Crystal, Symmetry, Case, Functional, Result
orthorhombic MgPb₂SSe₂, Imm2, +1.5% uniaxial deformation along [100], PET-OMat-S (machine-learned potential), atomic volume 26 Å3/atom
monoclinic WP₂, -, "under uniaxial strain of +3% in the [100] direction, other dimensions fixed", PBEsol, DOS near E_F (about ±0.2 eV) 0.308 states/eV per atom; E_strained − E_unstrained 17.40 meV atom⁻¹; uniaxial tensile stress (negative in compression) 12.24 GPa